- Cr₃Si deposited on Si(110), with Ge segregation: r²SCAN interfacial energy γ 1.78 J/m²
- Ca5Sb3 on CdSe(0001): r²SCAN interfacial energy γ -1.63 J/m²
- Ca₅Si₃ deposited on Si(111), with Zn segregation: r²SCAN interfacial energy γ 0.36 J/m²
- Ti₂AlC deposited on O-terminated diamond(001): r²SCAN interfacial energy γ -7.11 J/m²
- VRh₃ deposited on 3C-SiC(001): r²SCAN interfacial energy γ 1.22 J/m²
- Nb deposited on Ge(001): r²SCAN interfacial energy γ 0.34 J/m²
- HfPd₃ deposited on c-BN(001): r²SCAN interfacial energy γ 4.39 J/m²
- VRh3 on AlN(000-1): r²SCAN interfacial energy γ 2.37 J/m²